Hf₂MnSe₆Tl₃ [C2/m] was studied in r2SCAN+rVV10, where its dNN(Hf–Se) equals 2.67 angstrom, its dNN(Mn–Se) equals 2.69 angstrom and its dNN(Tl–Se) equals 3.37 angstrom. Within r2SCAN, Sr3In2Sn2 [Immm] is found to have a smallest indium–indium separation d_min of 2.75 angstrom, a dNN(In–Sn) of 2.86 angstrom, a dNN(Sr–Sn) of 3.48 angstrom and a dNN(Sr–In) of 3.49 angstrom.